DFT results

When LiCaIn2 (F-43m, No. 216) is calculated with DFT (LDA) (remark: doubtful: it includes the strain energy of another functional's geometry), the formation enthalpy is -0.36 eV atom⁻¹.